Computed values

Formula & Case & Method & Remark & Dopant segregation energy (interface minus Si bulk) [eV] & Interface segregation energy with respect to a bulk-like site in NiSi$_2$ [eV] & Site energy inside NiSi$_2$ with respect to that inside Si [eV] & Change in the conduction-band Schottky barrier with dopant segregation (doped − undoped) [eV] \\
\hline
selenium replacing silicon at the interface between type-B NiSi$_2$(111) and Si(111) & 2D concentration of 1.95×10¹⁴ atoms per cm² & r2SCAN meta-GGA & an idealized interface; this method failed its lab check & -1.01 & -1.29 & 0.29 & -0.42 \\